First-principles data

crystal & symmetry & system & functional & remark & result & experimental value \\
\hline
Sc$_{4}$Pd$_{2}$AuIn & R-3m, rhombohedral & - & r2SCAN meta-GGA & - & cell length a 4.777 Å; cell length c 23.54 Å; density 7.545 g/cm^3; mean nearest-neighbour distance 2.863 Å; smallest interatomic separation 2.822 Å & - \\
SrMnAsO6 & P312 & neutral O interstitial, 27-atom cell, from the pure elements & AM05 & doubtful: it includes the strain energy of another functional's geometry & E$_{f}$ 1.5 eV & - \\
Mn2Fe3Al3 & Immm & - & MACE-MPA-0 (machine-learned potential) & - & VRH shear modulus G 91.92 GPa; Hill-averaged Young's modulus 227.0 GPa; Poisson's ratio ν$_{H}$ in the Hill approximation 0.235; longitudinal wave speed c$_{L}$ in a polycrystal 6.444 km/s; polycrystalline transverse sound velocity 3.795 km/s; Debye temperature (elastic) 552.2 K & - \\
ZnIr$_{2}$Te$_{4}$ & I4$_{1}$/amd, tetragonal & Ga replacing Zn, 1 out of 4 & PET-OMat-S+D3(BJ) (machine-learned potential) & - & energy of substitution 0.2 eV & - \\
Ag$_{6}$Al & - & (101)-oriented film, slab thickness ca. 9 Å, Miller indices {771} in the underlying cubic lattice, Zn substitution at the outermost Ag positions & HISS & - & E$_{vac}$ − E$_{F}$ 4.1 eV & - \\
ZnO & Pnma & (001) surface, 13.0 Å film & HLE16 & - & VBM depth below vacuum 6.6 eV & ZnO (P63mc): ionisation energy = 7.92 eV \\
Mn$_{2}$Al$_{3}$Si$_{2}$ & Cm, monoclinic & (010) surface plane, 4.5 Å slab & r2SCAN meta-GGA & doubtful: the cell isn't fully relaxed & D(E) averaged from about 0.2 eV below to about 0.2 eV above E$_{F}$ 0.472 states/eV per atom; spin polarization around the Fermi energy -33.25 %; largest local spin magnetic moment μ$_{spin}$ 3.628 Bohr magnetons & - \\
Ti$_{2}$GeN & P6$_{3}$/mmc, hexagonal & - & PBEsol+DMFT & - & largest local d moment surviving at long times in the paramagnet 0.088 Bohr magnetons; maximum short-time (τ = 0) d-shell moment 1.560 Bohr magnetons & - \\
RbKCdO$_{2}$ & I4mm, tetragonal & (100) surface plane, 8.0 Å slab & HSE06 hybrid DFT & - & theoretical band gap 2.5 eV & - \\
D022 NbPd$_{3}$ & - & Sr replacing Nb, 1 out of 9 & vdW-DF & - & D(E) averaged from about 0.4 eV below to about 0.4 eV above E$_{F}$ 0.508 states/eV per atom & - \\
LiNbO3-type ZnGeO3 & R3c & - & rigid-ion Morse (force field) & - & VRH shear modulus G 123.2 GPa; Hill-averaged Young's modulus 314.8 GPa; elastic stiffness coefficient c$_{11}$ 419.1 GPa; elastic stiffness coefficient c$_{12}$ 155.4 GPa; elastic stiffness coefficient c$_{13}$ 140.9 GPa; elastic stiffness coefficient c$_{33}$ 413.0 GPa & - \\
Hf$_{5}$Se$_{4}$ & I4/m, tetragonal & Br replacing Se, 1 out of 12 & BEEF-vdW & doubtful: it includes the strain energy of another functional's geometry & energy of substitution 1.3 eV & - \\